First-principles data

- Ba4Sb2Te (100) surface (space group I-42d): r²SCAN (remark: may be polar) surface energy per unit area 0.6 J/m²
- CaFe4Pt2 (space group P4_2/mnm): r²SCAN heat of formation -0.3 eV atom⁻¹